Relaxed structures from a DFT study of interstitial O near the interface of SiO2 on the polar faces of Al0.25Ga0.75N

They can include metastable forms and reference structures, such as a clean host or a free molecule. Learned potentials proposed many of the starting structures, and made any amorphous part.

A periodic cell (Al20Ga59H6N75O74Si33, charge +2), relaxed in r2SCAN:
267
Lattice="11.4786 0 0 -0.4415 11.4701 0 0.8757 -0.6175 24.9292" pbc="T T T"
N 8.512 7.165 0.479
N 9.447 4.119 0.671
N 0.194 6.399 0.747
N 5.428 7.906 0.723
N 2.336 8.733 0.741
N 4.651 11.031 0.655
N 1.944 0.261 0.804
N 1.089 3.319 0.825
N 6.271 4.875 0.756
N 3.314 5.687 0.77
N 10.444 1.079 0.889
N 7.272 1.876 0.871
N 10.817 9.518 0.855
N 7.804 10.297 0.87
N 4.181 2.641 0.985
Ga 8.074 5.373 1.254
Ga 10.316 7.67 1.265
Ga 7.256 8.486 1.344
Ga 6.829 0.068 1.399
Ga 3.773 0.799 1.375
Al 0.67 1.562 1.421
Ga 9.079 2.345 1.388
Ga 11.193 4.63 1.352
Al 5.055 6.137 1.424
Ga 1.923 6.932 1.445
Ga 4.153 9.282 1.369
Al 1.081 9.99 1.431
Al 9.526 10.813 1.431
Ga 5.96 3.142 1.512
Ga 2.83 3.908 1.457
N 8.074 5.417 3.245
N 10.307 7.687 3.238
N 6.809 0.063 3.337
N 3.752 0.818 3.327
N 0.681 1.596 3.294
N 9.024 2.365 3.336
N 11.211 4.646 3.293
N 5.038 6.189 3.313
N 7.19 8.453 3.284
N 4.148 9.198 3.317
N 1.127 9.95 3.299
N 9.482 10.761 3.309
N 5.952 3.177 3.424
N 2.846 3.961 3.381
N 1.998 6.961 3.37
Ga 1.981 0.302 3.942
Ga 10.372 1.089 3.934
Ga 9.428 4.169 3.932
Al 6.361 4.944 3.945
Ga 0.176 6.433 3.934
Ga 8.546 7.186 3.92
Al 5.466 7.952 3.928
Ga 10.796 9.468 3.917
Ga 7.701 10.248 3.943
Ga 7.259 1.85 3.986
Ga 4.166 2.623 3.975
Ga 1.067 3.387 3.961
Al 3.303 5.701 3.972
Al 2.415 8.725 3.966
Ga 4.615 11.003 3.98
N 6.361 4.95 5.837
N 5.45 7.999 5.825
N 1.967 0.32 5.87
N 10.356 1.088 5.871
N 7.23 1.817 5.92
N 4.149 2.625 5.91
N 1.024 3.415 5.891
N 9.475 4.188 5.881
N 3.269 5.726 5.859
N 0.209 6.423 5.893
N 8.555 7.22 5.871
N 2.435 8.714 5.872
N 10.8 9.487 5.853
N 7.658 10.286 5.897
N 4.631 10.988 5.93
Al 6.802 0.068 6.512
Ga 3.731 0.821 6.518
Ga 0.643 1.601 6.509
Ga 9.018 2.373 6.475
Ga 5.934 3.164 6.511
Ga 2.809 3.929 6.485
Al 11.212 4.667 6.481
Ga 8.114 5.435 6.538
Ga 5.048 6.219 6.543
Al 1.957 6.953 6.463
Ga 10.33 7.719 6.498
Ga 7.212 8.483 6.529
Al 4.176 9.232 6.497
Ga 1.082 10.009 6.5
Ga 9.462 10.762 6.48
N 6.791 0.091 8.405
N 0.674 1.564 8.448
N 9.01 2.369 8.396
N 2.83 3.903 8.416
N 11.209 4.651 8.366
N 1.954 6.943 8.361
N 10.306 7.759 8.442
N 4.208 9.216 8.403
N 9.47 10.756 8.415
N 3.697 0.871 8.465
N 5.893 3.213 8.464
N 8.064 5.426 8.492
N 5.088 6.23 8.53
N 7.165 8.465 8.492
N 1.092 10.081 8.459
Ga 10.338 1.088 9.01
Ga 7.238 1.894 9.039
Al 4.141 2.662 8.958
Ga 9.444 4.149 9.046
Ga 0.146 6.446 8.97
Ga 2.408 8.745 8.95
Ga 7.691 10.268 9.028
Al 1.981 0.356 9.085
Ga 1.057 3.375 9.067
Ga 3.301 5.668 9.059
Ga 8.546 7.223 9.126
Ga 10.809 9.526 9.114
Ga 4.587 11.029 9.053
Al 6.345 4.937 9.157
Al 5.449 7.993 9.182
N 4.095 2.731 10.791
N 10.32 1.113 10.912
N 0.171 6.488 10.897
N 2.384 8.68 10.88
N 7.72 10.282 10.941
N 2.007 0.389 11.03
N 7.275 1.91 10.986
N 1.003 3.309 11.015
N 9.456 4.096 10.961
N 3.223 5.716 11.043
N 4.547 11.021 11.039
N 6.331 4.932 11.121
N 8.56 7.235 11.066
N 10.852 9.578 11.119
Al 1.897 6.951 11.215
N 5.366 8.075 11.171
Ga 6.809 0.107 11.525
Ga 3.818 1.003 11.525
Al 0.57 1.536 11.6
Al 9.032 2.359 11.588
Ga 5.839 3.082 11.58
Ga 11.217 4.674 11.557
Ga 1.207 10.05 11.632
Ga 9.452 10.826 11.583
Ga 2.77 3.892 11.665
Ga 8.166 5.406 11.681
Ga 7.237 8.532 11.703
Al 3.962 9.335 11.673
Ga 4.985 6.22 11.834
Ga 10.349 7.736 11.759
O 5.093 1.994 13.015
O 2.61 9.776 13.11
O 11.729 0.973 13.222
H 2.783 3.793 13.19
O 6.96 -0.096 13.289
O 9.31 2.133 13.28
O 11.385 5.173 13.29
H 10.525 7.865 13.285
O 8.693 5.259 13.397
O 7.585 8.893 13.463
O 4.945 6.092 13.663
O 9.112 11.037 13.745
Si 10.306 1.092 13.992
Si 7.536 10.391 14.035
Si 10.081 5.262 14.22
Si 5.209 2.335 14.613
O 6.358 3.499 14.743
O 3.212 7.743 14.662
Si 2.958 9.33 14.684
O 4.365 10.099 14.827
Si 4.082 6.399 14.991
O 3.719 2.738 15.101
O 10.144 4.026 15.243
O 10.067 6.586 15.191
O 2.954 5.25 15.258
O 5.673 1.081 15.493
O 10.607 1.474 15.53
O 6.919 10.462 15.537
O 1.137 3.244 15.682
Si 5.384 10.972 15.735
Si 2.672 3.75 15.805
O 1.841 9.637 15.82
O 7.704 5.652 15.884
Si 11.053 2.973 16.032
Si 7.084 4.133 16.06
Si 8.895 6.726 16.287
O 4.96 6.625 16.375
O 8.59 8.325 16.496
O 10.823 9.796 16.589
O 8.105 3.071 16.732
O 5.874 4.305 17.134
Si 0.846 9.431 17.101
O 4.857 10.692 17.221
Si 9.395 9.478 17.32
O 2.987 3.731 17.373
O 10.601 3.115 17.592
O 8.511 10.808 17.612
Si 5.497 5.779 17.688
O 0.825 7.898 17.704
O 9.384 6.247 17.758
Si 9.037 3.024 18.072
O 1.338 10.447 18.3
O 6.82 6.304 18.518
Si 5.313 -0.242 18.723
Si 3.007 4.601 18.71
O 4.281 5.613 18.743
O 1.667 5.519 18.8
O 9.835 8.998 18.813
Si 8.401 0.119 18.94
O 4.404 1.08 18.941
O 8.873 1.647 18.879
Si 8.341 5.816 18.924
Si 1.185 7.039 19.047
O 6.815 0.099 19.123
O 8.524 4.21 19.064
O 4.335 9.915 19.538
O 2.504 7.832 19.592
Si 1.597 -0.426 19.82
O 3.157 3.464 19.841
O 2.097 1.086 20.04
Si 3.511 1.901 20.036
O 11.499 6.946 20.193
Si 3.176 9.11 20.245
Si 9.853 9.887 20.178
O 8.548 10.82 20.246
O 8.819 6.525 20.294
O 11.104 10.903 20.261
O 2.06 10.099 20.817
Si 10.114 7.162 21.019
O 4.905 7.528 21.051
O 9.935 8.745 21.3
O 4.371 1.919 21.403
O 3.961 8.248 21.56
O 5.787 -0.219 22.133
O 10.081 6.518 22.548
Si 5.233 1.225 22.557
O 5.458 4.567 23.24
O 5.977 8.668 23.22
O 1.632 0.209 23.297
O 10.44 1.903 23.348
O 6.368 2.096 23.319
O 11.487 4.354 23.268
O 1.818 7.307 23.332
O 8.824 4.046 23.377
O 2.774 4.657 23.374
O 7.365 6.275 23.408
O 3.077 9.648 23.533
O 8.179 -0.556 23.61
O 8.599 8.334 23.581
O 10.31 10.269 23.628
Ga 5.983 10.426 23.599
O 4.12 0.793 23.725
Ga 7.041 3.794 23.728
Ga 1.229 5.577 23.728
O 4.435 6.838 23.701
Si 8.944 6.766 23.676
Ga 11.402 0.474 23.835
Si 10.277 3.439 23.779
Si 4.168 5.121 23.93
Si 6.149 7.275 23.9
Si 3.1 8.056 23.911
Si 2.966 -0.313 23.966
Si 8.833 9.848 24.029
H 2.027 2.752 24.732
H 8.105 1.217 24.777
H 11.651 8.986 24.761
H 5.129 2.041 24.898

A periodic cell (Al20Ga59H6N75O74Si33, charge -2), relaxed in r2SCAN:
267
Lattice="11.4786 0 0 -0.4415 11.4701 0 0.8757 -0.6175 24.9292" pbc="T T T"
N 8.463 7.181 0.516
N 2.142 8.79 0.461
Ga 4.165 9.232 0.646
N 4.573 11.117 0.626
N 9.347 4.121 0.712
N 3.27 5.736 0.685
N 6.224 4.945 0.828
N 0.119 6.371 0.764
N 7.704 10.312 0.85
N 1.799 0.335 0.887
N 7.17 1.878 0.868
N 4.067 2.658 0.874
N 0.986 3.346 0.876
N 10.302 1.082 0.997
N 10.688 9.521 0.958
Ga 3.676 0.822 1.327
Ga 8.014 5.421 1.314
Ga 1.883 6.989 1.312
Ga 10.242 7.658 1.27
N 5.357 7.971 1.334
Ga 6.719 0.065 1.409
Ga 8.943 2.363 1.435
Ga 5.846 3.169 1.428
Ga 2.76 3.959 1.385
Ga 11.101 4.636 1.387
Al 4.969 6.199 1.441
Ga 7.164 8.496 1.357
Al 0.994 10.019 1.417
Al 0.536 1.609 1.481
Al 9.397 10.811 1.493
N 6.734 0.078 3.347
N 3.665 0.866 3.301
N 0.582 1.618 3.346
N 2.761 3.982 3.34
N 11.13 4.658 3.327
N 8.009 5.435 3.291
N 4.94 6.125 3.346
N 1.935 6.991 3.292
N 10.253 7.683 3.259
N 7.207 8.489 3.329
N 1.036 9.965 3.293
N 8.93 2.39 3.38
N 5.869 3.185 3.377
N 4.005 9.276 3.444
N 9.389 10.78 3.363
Al 5.349 8.011 3.555
Ga 1.914 0.313 3.909
Ga 10.279 1.105 3.944
Ga 4.086 2.653 3.928
Ga 1.004 3.409 3.947
Al 6.273 4.95 3.927
Al 3.223 5.723 3.936
Ga 0.139 6.456 3.898
Ga 8.486 7.211 3.94
Al 2.353 8.749 3.94
Ga 10.72 9.474 3.897
Ga 4.509 11.003 3.932
Ga 7.154 1.864 3.97
Ga 9.352 4.191 3.952
Ga 7.61 10.257 3.966
N 6.307 4.946 5.831
N 3.19 5.737 5.84
N 5.402 8 5.753
N 10.731 9.498 5.847
N 1.907 0.329 5.857
N 10.289 1.101 5.885
N 7.162 1.836 5.917
N 4.086 2.646 5.886
N 0.971 3.429 5.888
N 9.418 4.197 5.899
N 0.157 6.429 5.882
N 8.505 7.224 5.892
N 2.336 8.707 5.88
N 7.59 10.306 5.923
N 4.571 11.03 5.93
Al 4.127 9.23 6.363
Al 6.732 0.085 6.491
Ga 3.676 0.837 6.479
Ga 0.586 1.613 6.472
Ga 8.951 2.386 6.458
Ga 5.868 3.179 6.488
Ga 2.757 3.948 6.457
Al 11.158 4.679 6.46
Ga 8.052 5.446 6.523
Ga 4.995 6.26 6.455
Al 1.894 6.961 6.45
Ga 10.276 7.724 6.472
Ga 7.119 8.481 6.472
Ga 1.019 10.012 6.464
Ga 9.396 10.768 6.46
N 11.167 4.655 8.35
N 4.167 9.219 8.342
N 6.75 0.106 8.393
N 0.628 1.575 8.422
N 8.964 2.38 8.384
N 2.795 3.909 8.397
N 1.913 6.94 8.361
N 10.264 7.76 8.422
N 1.044 10.083 8.434
N 9.428 10.763 8.402
N 3.651 0.882 8.451
N 5.849 3.222 8.452
N 8.026 5.431 8.482
N 5.049 6.235 8.497
N 7.12 8.47 8.468
Al 4.102 2.672 8.93
Ga 0.098 6.452 8.942
Ga 2.378 8.755 8.888
Al 1.929 0.357 9.019
Ga 10.292 1.098 8.97
Ga 7.196 1.905 9.013
Ga 1.022 3.387 9.03
Ga 9.402 4.157 9.024
Ga 3.277 5.67 9.025
Ga 7.642 10.268 8.982
Ga 4.548 11.019 8.984
Al 6.309 4.952 9.123
Ga 8.497 7.233 9.094
Al 5.407 7.999 9.123
Ga 10.762 9.524 9.069
N 4.077 2.724 10.772
N 2.36 8.683 10.839
N 10.301 1.12 10.881
N 9.436 4.101 10.944
N 0.145 6.487 10.865
N 7.69 10.289 10.903
N 1.963 0.372 10.968
N 7.261 1.917 10.959
N 0.998 3.311 10.978
N 3.208 5.713 11.03
N 8.535 7.239 11.038
N 4.528 11.016 11.003
N 6.326 4.941 11.089
Al 1.874 6.947 11.143
N 5.34 8.079 11.145
N 10.818 9.569 11.073
Ga 3.766 0.974 11.381
Ga 6.789 0.118 11.486
Al 0.553 1.548 11.534
Ga 5.831 3.099 11.546
Ga 11.206 4.674 11.515
Ga 1.168 10.033 11.541
Ga 9.431 10.828 11.507
Al 9.019 2.364 11.554
Al 3.938 9.329 11.646
Ga 2.75 3.887 11.662
Ga 8.171 5.413 11.666
Ga 10.323 7.734 11.738
Ga 7.219 8.538 11.659
Ga 4.983 6.216 11.794
O 5.174 2.119 13.022
O 2.686 9.738 13.094
O 11.764 1.02 13.173
H 2.791 3.763 13.181
O 11.464 5.159 13.247
H 10.542 7.853 13.249
O 7.011 -0.073 13.25
O 9.319 2.142 13.252
O 8.773 5.335 13.375
O 7.611 8.91 13.42
O 5.049 6.023 13.625
O 9.169 11.049 13.692
Si 10.343 1.112 13.939
Si 7.598 10.412 13.979
Si 10.165 5.279 14.178
Si 5.323 2.443 14.597
O 3.475 7.786 14.621
O 6.47 3.607 14.734
Si 3.116 9.35 14.66
O 4.46 10.229 14.773
Si 4.235 6.393 14.966
O 3.851 2.819 15.164
O 10.227 4.019 15.184
O 3.037 5.314 15.244
O 10.217 6.568 15.196
O 5.848 1.187 15.434
O 10.684 1.482 15.477
O 7.04 10.519 15.498
O 1.234 3.262 15.639
Si 5.513 11.077 15.673
Si 2.755 3.817 15.806
O 2.039 9.54 15.85
O 7.85 5.673 15.906
Si 11.146 2.979 15.975
Si 7.217 4.163 16.06
O 5.127 6.59 16.347
Si 9.065 6.716 16.304
O 8.77 8.314 16.517
O 11.079 9.646 16.636
O 8.229 3.069 16.686
O 5.013 10.828 17.15
O 6.03 4.302 17.164
Si 1.11 9.339 17.187
Si 9.63 9.425 17.349
O 2.998 3.845 17.382
O 10.711 3.108 17.542
O 8.781 10.787 17.582
Si 5.657 5.787 17.693
O 9.554 6.226 17.767
O 1.156 7.865 17.91
Si 9.149 3.012 18.031
O 1.585 10.429 18.29
O 6.989 6.311 18.507
Si 5.511 -0.348 18.717
O 4.441 5.638 18.736
O 8.954 1.63 18.809
Si 3.172 4.621 18.767
Si 8.624 0.065 18.915
Si 8.502 5.809 18.935
O 10.024 8.953 18.85
O 4.685 1.022 19.03
O 8.648 4.193 19.029
O 7.054 -0.126 19.111
O 1.865 5.523 19.056
Si 1.45 7.069 19.332
O 4.458 9.753 19.267
O 3.433 3.412 19.793
Si 1.515 10.931 19.846
O 2.241 1.056 19.909
Si 3.667 1.831 20.014
O 2.703 7.807 20.01
Si 10.116 9.833 20.222
O 8.916 10.904 20.215
O 8.982 6.481 20.306
O 11.637 6.942 20.334
O 11.494 10.648 20.366
Si 3.714 9.005 20.502
O 2.574 10.195 20.818
O 5.069 8.132 21.038
Si 10.228 7.119 21.135
O 10.002 8.708 21.35
O 4.321 1.808 21.478
O 5.12 10.832 21.877
Si 5.027 0.776 22.462
O 10.097 6.471 22.632
Si 4.892 7.849 22.605
O 3.393 8.532 22.618
O 4.645 6.386 23.189
O 8.741 3.871 23.314
O 11.439 4.136 23.289
O 1.249 7.185 23.326
O 6.202 1.229 23.448
O 10.13 1.794 23.438
O 5.352 3.918 23.418
O 2.718 4.569 23.377
O 7.437 6.098 23.394
O 7.775 10.834 23.428
O 8.532 8.292 23.535
O 3.9 0.272 23.552
O 1.417 0.861 23.581
Ga 5.995 10.662 23.571
Ga 1.133 5.412 23.75
Si 8.865 6.735 23.693
Si 2.271 8.317 23.747
O 5.727 8.694 23.689
O 1.55 9.768 23.709
O 10.296 10.221 23.694
Si 10.152 3.346 23.82
Ga 7.077 4.356 23.794
Si 4.199 4.96 23.813
Ga 11.174 0.478 23.955
Si 8.789 9.779 24.011
Si 2.494 -0.203 24.06
H 8.022 1.248 24.771
H 5.103 2.019 24.782
H 1.861 2.7 24.78
H 11.485 9.035 24.873

A periodic cell (Al20Ga59H6N75O74Si33), relaxed in HSE06:
267
Lattice="11.4786 0 0 -0.4415 11.4701 0 0.8757 -0.6175 24.9292" pbc="T T T"
N 8.537 7.18 0.489
N 4.638 11.025 0.628
N 9.409 4.151 0.692
N 6.244 4.88 0.748
N 3.285 5.734 0.749
N 0.178 6.464 0.716
N 5.432 7.921 0.686
N 1.892 0.378 0.837
N 10.383 1.132 0.946
N 7.234 1.897 0.873
N 1.054 3.397 0.864
N 2.345 8.827 0.874
N 10.784 9.576 0.872
N 7.8 10.313 0.861
N 4.144 2.67 0.968
Ga 8.034 5.405 1.24
Ga 3.757 0.819 1.319
Ga 11.162 4.703 1.329
Ga 10.314 7.721 1.259
Ga 7.24 8.495 1.304
Ga 6.808 0.079 1.357
Al 0.612 1.649 1.447
Ga 9.021 2.392 1.414
Ga 2.811 3.966 1.443
Al 5.028 6.166 1.38
Ga 1.916 6.97 1.391
Ga 4.195 9.293 1.376
Al 1.039 10.094 1.403
Al 9.496 10.856 1.449
Ga 5.917 3.162 1.509
N 8.049 5.449 3.24
N 10.294 7.722 3.236
N 6.793 0.087 3.313
N 3.741 0.843 3.298
N 0.65 1.639 3.317
N 11.184 4.693 3.284
N 5.021 6.216 3.291
N 1.98 6.994 3.347
N 7.178 8.477 3.261
N 4.156 9.223 3.336
N 1.113 9.989 3.282
N 9.46 10.791 3.323
N 8.991 2.404 3.357
N 5.924 3.198 3.42
N 2.826 3.994 3.377
Ga 1.969 0.34 3.913
Ga 10.344 1.123 3.928
Ga 1.042 3.436 3.944
Ga 9.406 4.21 3.922
Al 6.337 4.971 3.921
Al 3.286 5.737 3.945
Ga 0.167 6.471 3.914
Ga 8.53 7.216 3.9
Al 5.46 7.971 3.911
Al 2.407 8.753 3.937
Ga 10.786 9.499 3.899
Ga 7.674 10.269 3.921
Ga 7.229 1.87 3.974
Ga 4.138 2.647 3.953
Ga 4.601 11.031 3.958
N 1.954 0.345 5.848
N 6.344 4.968 5.818
N 3.256 5.749 5.839
N 5.442 8.014 5.811
N 10.786 9.51 5.837
N 10.337 1.111 5.865
N 7.209 1.837 5.909
N 4.13 2.645 5.892
N 1.008 3.443 5.878
N 9.457 4.213 5.871
N 0.195 6.447 5.878
N 8.54 7.242 5.854
N 2.42 8.737 5.851
N 7.639 10.305 5.88
N 4.616 11.013 5.913
Al 1.943 6.974 6.436
Al 6.786 0.087 6.493
Ga 3.716 0.843 6.495
Ga 0.629 1.625 6.481
Ga 8.999 2.397 6.455
Ga 5.913 3.185 6.488
Ga 2.793 3.952 6.461
Al 11.196 4.69 6.462
Ga 8.096 5.459 6.517
Ga 5.034 6.237 6.518
Ga 10.315 7.74 6.475
Ga 7.199 8.503 6.51
Al 4.166 9.25 6.462
Ga 1.068 10.034 6.47
Ga 9.444 10.783 6.455
N 11.196 4.662 8.343
N 1.944 6.954 8.336
N 6.779 0.106 8.385
N 3.686 0.884 8.443
N 0.662 1.578 8.422
N 8.994 2.383 8.373
N 5.88 3.227 8.442
N 2.821 3.915 8.393
N 10.291 7.769 8.416
N 4.198 9.229 8.371
N 1.08 10.094 8.428
N 9.455 10.768 8.389
N 8.05 5.44 8.469
N 5.078 6.242 8.504
N 7.153 8.479 8.469
Al 4.13 2.677 8.937
Ga 0.129 6.457 8.94
Ga 2.398 8.759 8.905
Ga 10.323 1.101 8.974
Ga 7.224 1.91 9.015
Ga 1.045 3.389 9.042
Ga 9.429 4.162 9.018
Ga 3.293 5.678 9.03
Ga 7.676 10.281 9
Ga 4.577 11.039 9.02
Al 1.968 0.369 9.05
Al 6.335 4.95 9.137
Ga 8.53 7.234 9.106
Ga 10.792 9.536 9.08
Al 5.44 8.004 9.151
N 4.095 2.729 10.769
N 2.374 8.684 10.832
N 10.312 1.116 10.875
N 9.444 4.104 10.927
N 0.168 6.485 10.862
N 7.71 10.29 10.913
N 2.001 0.387 10.998
N 7.267 1.915 10.961
N 1.001 3.31 10.985
N 3.216 5.722 11.009
N 8.551 7.237 11.042
N 4.542 11.022 11.005
N 6.323 4.933 11.097
N 5.357 8.076 11.138
N 10.842 9.578 11.076
Al 1.889 6.952 11.152
Ga 6.805 0.112 11.497
Ga 3.811 1 11.478
Al 9.033 2.368 11.544
Ga 11.207 4.673 11.524
Ga 9.448 10.83 11.536
Al 0.56 1.539 11.554
Ga 5.832 3.082 11.559
Ga 2.76 3.894 11.643
Al 3.954 9.33 11.631
Ga 1.194 10.043 11.563
Ga 8.17 5.404 11.657
Ga 10.346 7.736 11.737
Ga 7.234 8.537 11.666
Ga 4.979 6.217 11.8
O 5.087 1.996 13.006
O 2.67 9.715 13.071
O 11.721 0.958 13.171
O 9.317 2.136 13.235
H 2.815 3.797 13.166
O 6.942 -0.083 13.263
O 11.371 5.159 13.258
H 10.555 7.852 13.255
O 8.683 5.247 13.375
O 7.557 8.91 13.428
O 4.952 6.071 13.63
O 9.092 11.045 13.704
Si 10.303 1.088 13.941
Si 7.514 10.403 14.001
Si 10.069 5.245 14.187
Si 5.202 2.288 14.611
O 3.25 7.703 14.676
Si 2.973 9.282 14.654
O 6.365 3.433 14.765
O 4.353 10.067 14.873
Si 4.119 6.36 14.977
O 3.72 2.704 15.104
O 10.159 4.011 15.218
O 10.056 6.56 15.168
O 2.991 5.218 15.254
O 5.632 1.029 15.504
O 10.623 1.464 15.477
O 6.917 10.461 15.51
O 1.15 3.23 15.675
O 1.794 9.576 15.718
Si 2.687 3.726 15.807
Si 5.378 10.929 15.776
O 7.717 5.584 15.884
Si 11.064 2.955 15.999
Si 7.103 4.07 16.068
O 5.023 6.564 16.347
Si 8.901 6.666 16.275
O 8.553 8.252 16.508
O 10.794 9.683 16.531
O 8.129 3.014 16.734
Si 0.84 9.399 17.033
O 5.911 4.252 17.152
Si 9.383 9.405 17.301
O 4.913 10.608 17.272
O 2.997 3.714 17.372
O 10.62 3.061 17.564
O 8.519 10.746 17.605
Si 5.554 5.74 17.675
O 9.423 6.179 17.728
O 0.906 7.911 17.726
Si 9.067 2.969 18.067
O 1.296 10.542 18.109
O 6.88 6.255 18.506
Si 3.075 4.579 18.712
O 4.342 5.594 18.723
Si 5.348 -0.378 18.801
O 1.748 5.51 18.813
O 9.842 8.937 18.786
Si 8.425 0.057 18.941
O 8.897 1.588 18.863
Si 8.401 5.773 18.916
O 4.429 0.947 18.98
O 6.848 0.035 19.15
O 8.574 4.163 19.059
Si 1.293 7.044 19.068
Si 1.593 -0.372 19.637
O 2.593 7.817 19.625
O 4.418 9.787 19.636
O 3.296 3.429 19.821
O 2.072 1.146 19.904
Si 3.547 1.844 20.022
Si 9.903 9.852 20.131
O 11.106 10.922 20.104
O 11.565 6.912 20.167
O 8.582 10.757 20.235
O 8.898 6.502 20.262
Si 3.203 9.077 20.41
O 2.042 10.176 20.608
Si 10.194 7.136 21.004
O 10.05 8.73 21.263
O 4.362 1.804 21.412
O 3.527 8.522 21.89
O 5.709 -0.362 22.125
O 10.121 6.474 22.515
Si 5.263 1.113 22.552
O 1.354 7.398 23.134
O 6.167 8.578 23.112
O 6.545 1.844 23.231
Si 2.542 8.457 23.151
O 11.459 4.326 23.323
O 2.735 4.808 23.342
O 10.238 1.924 23.376
O 8.759 4.046 23.391
O 7.487 6.241 23.424
O 4.918 6.356 23.358
O 5.207 3.859 23.466
O 1.982 9.95 23.461
Ga 6.001 10.293 23.545
O 1.563 0.944 23.561
O 8.782 8.341 23.569
O 10.341 10.368 23.639
O 7.736 10.874 23.606
O 4.136 0.711 23.732
Ga 7 3.617 23.717
Ga 1.167 5.645 23.673
Si 9.017 6.762 23.668
Si 10.207 3.462 23.8
Si 6.2 7.19 23.816
Ga 11.3 0.602 23.894
Si 4.207 5.013 23.872
Si 2.736 -0.032 24.005
Si 8.876 9.861 24.019
O 3.592 8.207 24.41
H 8.071 1.239 24.778
H 1.958 2.752 24.77
H 11.626 9.055 24.781
H 5.056 2.121 24.883
